Crystal & Functional & Remark & Result \\
\hline
Bi2Ir2O7 (111) [Fd-3m] on a Ra (111) [Im-3m] substrate & r2SCAN+rVV10 & - & separation work 2.71 J m⁻²; closest atomic contact across the interface 2.47 Å; junction contact potential 3.49 eV \\
LaRh (010) [Cmcm] on an InS (100) [Pnnm] substrate & r2SCAN+rVV10 & this method failed a lab check: work of separation & separation work 1.95 J m⁻² \\
SrO (001) with a Fe (110) overlayer & r2SCAN+rVV10 & this method failed a lab check: a work of adhesion's change between two substrates & ideal work of separation (W_sep) 1.07 J m⁻²; Wad (capped at 2γ_metal) 1.07 J m⁻²; contact angle (CA) 129 degrees \\
BaZnO2 (10-10) [P3121] on a Ca2SnO4 (010) [Pbam] substrate & r2SCAN+rVV10 & - & separation work 2.34 J m⁻²; closest atomic contact across the interface 2.00 Å; interfacial dipole -1.59 eV \\
PtGe2 (101) [Pnnm] on a TiW (100) [Fd-3m] [bcc (100)] substrate & r2SCAN+rVV10 & - & separation work 3.91 J m⁻²; closest atomic contact across the interface 2.52 Å; junction contact potential 0.72 eV \\
LaP (100) [Fm-3m] on an AgInTe2 (001) [I-42d] substrate & r2SCAN+rVV10 & - & separation work 0.85 J m⁻²; closest atomic contact across the interface 2.45 Å; interfacial dipole -2.16 eV \\
HfN (100) [Fm-3m] on a La (0001) [P63/mmc] substrate & r2SCAN+rVV10 & - & separation work 2.03 J m⁻²; closest atomic contact across the interface 2.75 Å; junction contact potential -1.16 eV \\
V2AlC (0001) [P63/mmc] on a PbS (100) [Fm-3m] substrate & r2SCAN+rVV10 & this method failed a lab check: work of separation & separation work 3.10 J m⁻² \\
InSe (0001) [R3m] on a SrGd2O4 (001) [Pnma] substrate & r2SCAN+rVV10 & - & separation work 0.38 J m⁻²; closest atomic contact across the interface 2.99 Å; interfacial dipole 0.18 eV \\
CuInSe2 (101) [I-42d] on a CuAlSe2 (101) [I-42d] substrate, lattice match 3 & r2SCAN+rVV10 & - & separation work 0.54 J m⁻²; minimum atom–atom separation across the interface 2.38 Å; interfacial dipole -0.30 eV \\
VB2 (10-12) [P6/mmm] on a LiGa (110) [Fd-3m] substrate & r2SCAN+rVV10 & - & separation work 2.72 J m⁻²; closest atomic contact across the interface 2.24 Å; junction contact potential -0.18 eV \\
WS2 (0001) [P63/mmc] on a MoSe2 (0001) [P63/mmc] substrate & r2SCAN+rVV10 & - & separation work 0.36 J m⁻²; closest atomic contact across the interface 3.67 Å; interfacial dipole 0.04 eV \\
SrZn2P2 (0001) [P-3m1] on a Na2HgO2 (001) [I4/mmm] substrate & r2SCAN+rVV10 & - & separation work 0.62 J m⁻²; closest atomic contact across the interface 2.12 Å; interfacial dipole 2.33 eV \\
In (101) [I4/mmm] on a Ti2AlN (0001) [P63/mmc] substrate & r2SCAN+rVV10 & - & separation work 3.08 J m⁻²; closest atomic contact across the interface 2.83 Å; junction contact potential -0.92 eV \\
ZnSe (110) [F-43m] on a Ga2AsP (112) [P-4m2] [zincblende (110)] substrate, lattice match 2 & r2SCAN+rVV10 & - & separation work 1.44 J m⁻²; minimum atom–atom separation across the interface 2.32 Å; interfacial dipole -0.07 eV \\
Sn (100) [I41/amd] on a GaN (110) [F-43m] substrate & r2SCAN+rVV10 & this method failed a lab check: work of separation & separation work 1.16 J m⁻² \\